Simulation summary

O on S's site beside O on S's site in the same plane in free-standing monolayer 2H-MoS2 by r²SCAN+rVV10 (remark: not checked against measurements) → formation energy when neutral (from O2 gas and α-S) -2.66 eV
substitutional P on the Se site of freestanding single-layer Janus MoSSe (2H phase) by r²SCAN+rVV10 (remark: not checked against measurements) → formation energy when neutral (from black P and solid Se) 1.54 eV
Ga on Ge's site in free-standing monolayer GeSe (puckered) by hybrid DFT (HSE06) (remark: a lower bound, as the guest's own compounds aren't counted; not checked against measurements) → formation energy when neutral (Ge-rich, with Ga from solid Ga) 0.04 eV, formation energy when neutral (Se-rich, with Ga from solid Ga) -0.32 eV
free-standing puckered SnSe ML with Sb at one Sn site by hybrid DFT (HSE06) (remark: a lower bound, as the guest's own compounds aren't counted; not checked against measurements) → formation energy when neutral (Sn-rich, with Sb from solid Sb) 1.32 eV, formation energy when neutral (Se-rich, with Sb from solid Sb) 0.53 eV
O_B in free-standing monolayer h-BN by r²SCAN+rVV10 (remark: the same atoms are lower as another defect; depends on the cell's size; a lower bound, as the guest's own compounds aren't counted; not checked against measurements) → formation energy when neutral (B-rich, with O from O2 gas) 7.75 eV, formation energy when neutral (N-rich, with O from O2 gas) 5.06 eV
Ga on S's site in free-standing monolayer 2H-WS2 by hybrid DFT (HSE06) (remark: not checked against measurements) → formation energy when neutral (from solid Ga and α-S) 3.70 eV
CH on S's site in free-standing monolayer 1T-HfS2 by hybrid DFT (HSE06) (remark: depends on the cell's size; a lower bound, as the guest's own compounds aren't counted; not checked against measurements) → formation energy when neutral (Hf-rich, with C from graphite and H from H2 gas) 1.49 eV, formation energy when neutral (S-rich, with C from graphite and H from H2 gas) 4.14 eV
Cl_ad on free-standing puckered single-layer SnS by hybrid DFT (HSE06) (remark: not checked against measurements) → formation energy when neutral (from Cl2 gas) -0.66 eV
a vacancy of W in free-standing monolayer WSe2 (2H) under 2% biaxial compression by rev-vdW-DF2 (remark: not checked against measurements) → formation energy when neutral (from bcc W) 5.20 eV, formation energy when neutral (W-rich) 5.20 eV, formation energy when neutral (Se-rich) 3.75 eV
O_Se substitutional impurity in unsupported 2D penta-PdSe₂ by rev-vdW-DF2 (remark: a lower bound, as the guest's own compounds aren't counted; not checked against measurements) → formation energy when neutral (Se-rich, with O from O2 gas) -0.10 eV, formation energy when neutral (Pd-rich, with O from O2 gas) -0.29 eV
V on W (substitutional) in a freestanding 2H-WTe₂ monolayer by rev-vdW-DF2 (remark: not checked against measurements) → formation energy when neutral (from bcc V and bcc W) -0.49 eV
vacancy on an inner site of N in free-standing monolayer WSi2N4 by rev-vdW-DF2 (remark: not checked against measurements) → formation energy when neutral (from N2 gas) 4.64 eV
germanium atom replacing gallium in a free-standing GaSe monolayer by rev-vdW-DF2 (remark: a lower bound, as the guest's own compounds aren't counted; not checked against measurements) → formation energy when neutral (Ga-rich, with Ge from diamond-structure Ge) 1.62 eV, formation energy when neutral (Se-rich, with Ge from diamond-structure Ge) 0.56 eV
Zr_Mo+V_Se defect complex in free-standing 2H-MoSe₂ single layer by r²SCAN+rVV10 (remark: not checked against measurements) → formation energy when neutral (from hcp Zr, bcc Mo and solid Se) 1.81 eV
O2 on Te's site in free-standing monolayer 2H-MoTe2 by rev-vdW-DF2 (remark: not checked against measurements) → formation energy when neutral (from O2 gas and solid Te) -2.87 eV
C on S's site in free-standing monolayer 1T-PtS2 by hybrid DFT (HSE06) (remark: a hybrid suits the metal reservoir poorly; a lower bound, as the guest's own compounds aren't counted; not checked against measurements) → formation energy when neutral (Pt-rich, with C from graphite) 3.23 eV, formation energy when neutral (S-rich, with C from graphite) 3.95 eV
single O₂-for-Se substitution in freestanding 1L InSe by hybrid DFT (HSE06) (remark: a lower bound, as the guest's own compounds aren't counted; not checked against measurements) → formation energy when neutral (In-rich, with O from O2 gas) -3.61 eV, formation energy when neutral (Se-rich, with O from O2 gas) -2.32 eV
H adatom on free-standing monolayer SnO by r²SCAN+rVV10 (remark: not checked against measurements) → formation energy when neutral (from H2 gas) 1.28 eV
intralayer S interstitial in free-standing monolayer GaS by rev-vdW-DF2 (remark: its spin or shape changed in this method; not checked against measurements) → formation energy when neutral (from α-S) 0.29 eV, formation energy when neutral (Ga-rich) 1.57 eV, formation energy when neutral (S-rich) 0.29 eV
free-standing single layer of 1T-SnS₂ with one adsorbed sodium atom by rev-vdW-DF2 (remark: depends on the cell's size; not checked against measurements) → formation energy when neutral (from bcc Na) -1.46 eV
Zr-site vacancy in a freestanding monolayer of the 1T polytype of ZrS₂ by hybrid DFT (HSE06) (remark: depends on the cell's size; not checked against measurements) → formation energy when neutral (from hcp Zr) 7.55 eV, formation energy when neutral (Zr-rich) 7.55 eV, formation energy when neutral (S-rich) 2.25 eV
substrate-free 1L 1T-PtSe₂ containing an intralayer Se interstitial by r²SCAN+rVV10 (remark: depends on the cell's size; the same atoms are lower as another defect; not checked against measurements) → formation energy when neutral (from solid Se) 2.84 eV, formation energy when neutral (Pt-rich) 3.37 eV, formation energy when neutral (Se-rich) 2.84 eV
free-standing single layer of 1T-HfSe₂ with one adsorbed oxygen atom by r²SCAN+rVV10 (remark: the same atoms are lower as another defect; not checked against measurements) → formation energy when neutral (from O2 gas) -0.80 eV
extra Au atom on the S side of free-standing Janus monolayer WSSe in the 2H phase by r²SCAN+rVV10 (remark: not checked against measurements) → formation energy when neutral (from fcc Au) 2.83 eV